DFT results

Formula & Space group & Functional & Result \\
\hline
tetragonal Mg-Rh-Al-Sn compound Mg$_2$Rh$_4$AlSn & P4/mmm, tetragonal & r2SCAN & ħω_p (intraband, unscreened) 4.65 eV; lowest unscreened intraband plasma energy over electric-field directions 4.58 eV; lowest plasmon frequency 18.28 eV; negative of the ratio of the real to the imaginary part of the permittivity at 633 nm 0.04; absorptance averaged over the solar spectrum in the opaque limit 45 %; VLT (10 nm film) 26 % \\
CaAg4Au4 & I4/mmm & r2SCAN & ħω_p (intraband, unscreened) 6.39 eV; lowest unscreened intraband plasma energy over electric-field directions 5.58 eV; negative of the ratio of the real to the imaginary part of the permittivity at 633 nm 1.4; absorptance averaged over the solar spectrum in the opaque limit 25 %; VLT (10 nm film) 41 %; bandwidth of hyperbolic dispersion 0.00 eV \\
Y6CuZn5 & Cmmm & r2SCAN & ħω_p (intraband, unscreened) 3.74 eV; lowest unscreened intraband plasma energy over electric-field directions 3.52 eV; lowest plasmon frequency 12.62 eV; absorptance averaged over the solar spectrum in the opaque limit 48 %; VLT (10 nm film) 30 %; bandwidth of hyperbolic dispersion 0.00 eV \\
rhombohedral Cu$_3$TiTe$_3$Se & R3m, rhombohedral & r²SCAN+rVV10 & ħω_p (intraband, unscreened) 2.16 eV; lowest unscreened intraband plasma energy over electric-field directions 1.93 eV; absorptance averaged over the solar spectrum in the opaque limit 68 %; VLT (10 nm film) 37 %; average imaginary part of the interband relative permittivity (800–2500 nm) 3.9 \\